{"formula": "Cd6S3Se2Te", "sg": "No. 156", "xc": "DFT-r2SCAN", "average electron effective mass [m₀]": 0.11}
{"formula": "InGeGaTe3", "sg": "No. 107", "xc": "r²SCAN+SOC", "cell volume per atom [Å³/atom]": 28.2}